* MgAg2ZnIn [P3m1]: r2SCAN main component Vzz of the EFG tensor at Mg 2.56 ×10²¹ V/m², (Vxx − Vyy)/Vzz at the Mg site 0.00, magnitude of the Mg quadrupole coupling constant 12.3 MHz, highest nuclear quadrupole resonance frequency of magnesium 3.70 MHz, main component Vzz of the EFG tensor at Zn -4.86 ×10²¹ V/m², (Vxx − Vyy)/Vzz at the Zn site 0.00
* C11H16ClN3O6S2 [P-1]: r²SCAN+rVV10 volume 9.7 Å3/atom